Computed values

molybdenum arsenide (MoAs) [P-6m2, no. 187], -3% [0001] uniaxial strain / HSE06 / density of states within about 0.2 eV of the Fermi energy: 0.379 states/eV per atom / average band velocity magnitude at E$_{F}$: 6.248 10⁵ m/s
barium yttrium sulfide (Ba$_{3}$Y$_{2}$S$_{6}$) [I4/mmm, no. 139] / LDA / directionally averaged hole effective mass (harmonic mean): 0.651 m₀